First-principles data

Task: estimate the DFT-r2SCAN result for the (110) surface of MgCdSe2 (I-42d) (12.7 Å film).
Answer: VBM depth below vacuum 6.34 eV

Q: What does WC give for the (11-20) facet of wurtzite GaP (P63mc, hexagonal) (slab thickness = 3.9 Å)?
A: The VBM depth below vacuum is 5.72 eV.
Experimentally, GaP (F-43m) has an ionisation energy of 5.86 eV.

Q: What does DFT-PBEsol give for the (110) facet of CdGeP2 chalcopyrite (slab thickness = 8.1 Å)?
A: The VBM depth below vacuum is 5.34 eV.

Q: What does DFT-PBEsol give for the (111) facet of YB6 (Pm-3m, cubic) (slab thickness = 4.7 Å)?
A: The VBM depth below vacuum is 4.79 eV.

Task: estimate the DFT (LDA) result for the (11-20) facet of AlGaInN3 (P3m1, trigonal) (slab thickness = 4.9 Å).
Answer: VBM depth below vacuum 5.39 eV

Q: What does DFT-r2SCAN give for a sheet of HfTiAs2Br2 (Pm) (2 layers) (remark: doubtful)?
A: The VBM depth below vacuum is 4.40 eV.

Q: What does DFT-PBEsol give for the (11-20) facet of AlScYN3 (P3m1, trigonal) (slab thickness = 9.5 Å)?
A: The VBM depth below vacuum is 3.21 eV.

Task: estimate the DFT-PBE result for the (11-20) facet of Ga2InSb2As (P3m1, trigonal) (slab thickness = 8.6 Å).
Answer: VBM depth below vacuum 4.50 eV

Task: estimate the DFT-PBEsol result for the (11-20) facet of ordered AlP0.5Sb0.5 (P3m1, trigonal) (slab thickness = 4.1 Å).
Answer: VBM depth below vacuum 5.52 eV

Q: What does HSE06@PBE give for the (100) surface of InGa2N3 (Cmc21) (5.0 Å film)?
A: The VBM depth below vacuum is 6.74 eV.

Q: What does DFT-PBE give for the (010) facet of ordered Cd0.25Zn0.75O (Cm, monoclinic) (slab thickness = 5.0 Å)?
A: The VBM depth below vacuum is 5.92 eV.

Task: estimate the DFT-PBEsol result for the (10-10) facet of Pb6S5Se (P-3m1, trigonal) (slab thickness = 7.3 Å).
Answer: VBM depth below vacuum 5.11 eV

Task: estimate the SCAN result for the (100) facet of ZrGeO4 (Cmmm, orthorhombic) (slab thickness = 13.1 Å).
Answer: VBM depth below vacuum 8.19 eV

Task: estimate the DFT (LDA) result for the (010) surface of Os2P2NCl (Pc) (5.6 Å film).
Answer: VBM depth below vacuum 5.01 eV

Q: What does r²SCAN+D3(BJ) give for a two-dimensional structure of CdTeMoO6 (P-421m, tetragonal) (1 monolayer)?
A: The VBM depth below vacuum is 8.31 eV.

Q: What does vdW-DF2 give for the (110) facet of chalcopyrite GaLiSe2 (slab thickness = 4.2 Å)?
A: The VBM depth below vacuum is 6.11 eV.